Gd2Ge2O7(110) (C2/m), film thickness 16.6 Å / r2SCAN+SOC (remark: doubtful: it includes the strain energy of another functional's geometry) / surface energy σ: 0.96 J m⁻²
intermetallic Ca3Au4 (R-3), substitutional Ag on the Au site (site 1 of 3), 1 in every 16 substituted / hybrid DFT (HSE06) / substitution energy E_sub: 0.80 eV
SrGeF6 (P312) / RS-DDH / theoretical energy band gap: 11.96 eV
La6Bi2AsTe3 (P-1) / SG4 / D(E) averaged from about 0.4 eV below to about 0.4 eV above EF: 0.472 states/eV per atom
Lu2Sc2HfN4 (Cm) / DFT (r2SCAN) / D(E) averaged from about 0.4 eV below to about 0.4 eV above EF: 0.331 states/eV per atom / enthalpy of mixing ΔH_mix from the I4/m end members Sc4HfN4 and Lu4HfN4: 16.46 meV per atom
Ba2HfS4 (P21/m), neutral S vacancy (site 3 of 3), 28-atom cell / PBEsol0 / theoretical largest Eg near the Fermi energy: 2.556 eV / theoretical energy of the lowest unoccupied state relative to the highest occupied state: 1.774 eV
intermetallic ZrIrPdAl(110) (F-43m), film thickness 9.0 Å / DFT (PBEsol) / D(E) averaged from about 0.2 eV below to about 0.2 eV above EF: 0.627 states/eV per atom
Pt3GeBi5(10-10) (P31m), film thickness 22.7 Å / HSE12 / D(E) averaged from about 0.2 eV below to about 0.2 eV above EF: 0.320 states/eV per atom
Ba3Pd4Zn4 (I-43m), (001) surface, 7.9 Å film / hybrid DFT (HSE06) / work function Φ: 3.57 eV
intermetallic MgTi5(11-20) (P-6m2), film thickness 4.4 Å / DFT (r2SCAN) / work function Φ: 3.30 eV
SnGe15 (Cm), neutral Sn-on-Ge antisite (site 14 of 15), 48-atom cell / DFT (PBEsol) (remark: doubtful: it relaxed to a cell whose proportions differ from the given one's by over 8%) / theoretical energy of the lowest unoccupied state relative to the highest occupied state: 0.000 eV
intermetallic Ir2Cu3Al3 (P3m1) / DFT (PBEsol) / V/N: 14.2 Å³/atom
titanium molybdenum carbide (Ti4MoC4) (I4/m), (001) surface, film thickness 4.3 Å / PET-OMAD-S (machine-learned potential) / surface energy σ: 2.01 J m⁻²
intermetallic HfV6Ga6 (Immm), neutral antisite Hf on the vanadium sublattice (site 2 of 2), supercell size: 26 atoms, reference: pure elements / r2SCAN+D3(BJ)-ATM / formation enthalpy: 0.93 eV
Li4CuNBr2 (Immm), (100) surface, 3.6 Å film / hybrid DFT (HSE06) / theoretical minimum direct energy gap: 2.963 eV
rock-salt CdS (Fm-3m) / HSE06+SOC / theoretical largest Eg near the Fermi energy: 1.223 eV / theoretical energy of the lowest unoccupied state relative to the highest occupied state: 1.223 eV; vs experimental value: CdS (P63mc): band gap = 2.42 eV (bulk)
indium chromium oxide (InCrO3) (Pnma), (001) surface, film thickness 5.2 Å / LDA+U (remark: not the ground state) / theoretical energy band gap: 0.66 eV
Ca2ZnNAs(010) (P21/m), film thickness 3.8 Å / N12 / electron affinity: 1.97 eV
TaWSe3Te (Imm2), neutral Cu interstitial, supercell size: 24 atoms / r2SCAN+SOC / D(E) averaged from about 0.4 eV below to about 0.4 eV above EF: 0.252 states/eV per atom
CaTi2O4 (Cmcm), Cu substituting for Ca, 1 in 6 / DFT (r2SCAN) / lattice constant a: 3.038 Å / b: 9.694 Å / lattice parameter c: 10.05 Å / mean dopant-site bond length (CN = 6): 2.355 Å / relative change in volume per atom: -1.080 %
ordered CoGa0.8Al0.2(110) (P4/mmm), film thickness 4.0 Å / DFT (r2SCAN) / D(E) averaged from about 0.2 eV below to about 0.2 eV above EF: 0.572 states/eV per atom / spin polarization near EF: -33.53 % / largest on-site spin moment: 1.484 μ_B
vanadium nickel phosphide (V4Ni2P3) (Amm2) / MACE-MPA-0 (machine-learned potential) / enthalpy of formation: -0.76 eV/atom
Ir2Pd3 (R-3m), (10-11) surface, 4.7 Å film / hybrid DFT (HSE06) / work function Φ: 5.16 eV
Ag2In2SO3 (Pm), neutral Ag vacancy (next to 2 O), 32-atom cell, from the pure elements / hybrid DFT (HSE06) (remark: doubtful: it includes the strain energy of another functional's geometry) / formation enthalpy: 0.76 eV
tetragonal CsSrCl3 / PET-OMat-S+D3(BJ) (machine-learned potential) / enthalpy of formation: -2.60 eV/atom
EuHCl (P4/nmm) / PBEsol+SOC / theoretical energy band gap: 0.00 eV
Ga3PAs2 (C222), neutral As vacancy (site 1 of 3), supercell size: 24 atoms, reference: pure elements / DFT-LDA (remark: doubtful: it includes the strain energy of another functional's geometry) / formation enthalpy: 3.24 eV
barium copper oxide (BaCu2O2) (I41/amd), substitutional Cd on the Cu site, 1 in every 12 substituted / LDA+U (remark: doubtful: the moment doesn't fit the electron count, so bands are partly filled on this k-mesh) / total spin magnetic moment of the cell: 0.836 μ_B / largest on-site spin moment: 0.183 μ_B
Sr2Bi2O2S3(010) (C2/m), film thickness 5.9 Å / HISS (remark: doubtful) / electron affinity: 3.50 eV
Sr2Pb2Sb2O (I4mm) / DFT (r2SCAN) / conduction-band effective mass: 0.13 m_e
GaAl3BAs5(010) (Imm2), film thickness 7.7 Å / DFT (r2SCAN) / electron affinity: 4.43 eV
intermetallic TiRhCuSn (F-43m) / DFT (PBEsol) / enthalpy of formation: -0.48 eV/atom